First-principles data

With r2SCAN+rVV10, we obtain for Mg_6 on α-Al₂O₃(0001) with 15.3 μ-OH per nm² (hydroxylated surface) (lowest-energy 3D or upright configuration) a min. d(Mg–Mg), intracluster of 2.97 Å, a d_min to surface O of 2.07 Å, an overall charge state of the cluster from Bader charge analysis of 0.53 e, a Hirshfeld net spin population N↑ − N↓ of the cluster of 0.1 μB and a cluster–substrate binding energy excluding the relaxation of the detached cluster (positive = bound) of 2.55 eV.

With r2SCAN+rVV10, we obtain for a 5-atom Mg cluster on the bare ZrN(100) surface (lowest-energy 3D or upright configuration) (remark: the program warned about an electronic state) a min. d(Mg–Mg), intracluster of 3.08 Å, a d_min to surface N of 2.24 Å, a Hirshfeld net spin population N↑ − N↓ of the cluster of 0.4 μB and a cluster–substrate binding energy excluding the relaxation of the detached cluster (positive = bound) of 6.06 eV.

Calculations on a supported Mg_6 cluster on NH₂- and NH-covered β-Si₃N₄(101̄0) (4.5 and 4.5 per nm², respectively) (lowest-energy 3D or upright configuration) with r2SCAN+rVV10 yield a min. d(Mg–Mg), intracluster of 2.91 Å, a d_min to surface N of 2.15 Å, an overall charge state of the cluster from Bader charge analysis of 0.51 e, a Hirshfeld net spin population N↑ − N↓ of the cluster of 0.1 μB and a cluster–substrate binding energy excluding the relaxation of the detached cluster (positive = bound) of 2.93 eV.

With r2SCAN+rVV10, we obtain for a 3-atom Mg cluster on hydroxylated monoclinic HfO2(-111), with 2.3 terminal OH and 2.3 bridging OH per nm² (lowest heaped or upright form) a min. d(Mg–Mg), intracluster of 3.16 Å, a d_min to surface O of 2.03 Å, an overall charge state of the cluster from Bader charge analysis of 1.81 e, a Hirshfeld net spin population N↑ − N↓ of the cluster of 0.5 μB and a cluster–substrate binding energy excluding the relaxation of the detached cluster (positive = bound) of 1.99 eV.